Simulation summary

Task: estimate the r2SCAN result for monoclinic Sc3InAlN5 [Cm] (biaxially strained by +3.6% in the (100) plane).
Answer: hole effective mass m_h* harmonically averaged over directions 0.588 mₑ and average in-plane normal stress (+ tensile, − compressive) 13.59 GPa

Q: What does r2SCAN give for trigonal SnGe3 [P3m1] (biaxially strained by -0.8% in the (0001) plane)?
A: The average DOS within approximately ±0.2 eV of the Fermi level is 0.049 states/eV per atom.

Q: What does PET-OMat-S+D3(BJ) (machine-learned potential) give for trigonal MgZn5O6 [P3m1] (biaxially strained by -1% in the (0001) plane)?
A: The volume is 12.0 A^3/atom.

Task: estimate the PBE result for HfZr2Ni3Al3 [Amm2] (+4.5% biaxial strain in the (001) plane).
Answer: maximum distance from Hf to its first-shell neighbors 3.054 Å and lattice strain perpendicular to the (001) planes -3.954 %

Q: What does optB88-vdW give for rhombohedral Hf4TiN5 [R-3m]?
A: The average DOS within approximately ±0.2 eV of the Fermi level is 0.342 states/eV per atom.

Task: estimate the optB88-vdW result for orthorhombic Sn2TiTaO6 [Pmm2] (biaxially strained by -1% in the (001) plane).
Answer: average DOS within approximately ±0.2 eV of the Fermi level 0.370 states/eV per atom, strain energy per atom 3.525 meV/atom and average in-plane normal stress (+ tensile, − compressive) -1.353 GPa

Task: estimate the LDA result for rhodochrosite (MnCO3) [R-3c] (+1.5% shear strain between [0001] and [11-20]) (remark: not the ground state).
Answer: net magnetization 1.00 Bohr magnetons per atom

Task: estimate the r2SCAN result for monoclinic Pb3SSe2 [C2/m].
Answer: smallest first-neighbour distance of selenium 3.059 Å and maximum distance from Se to its first-shell neighbors 3.095 Å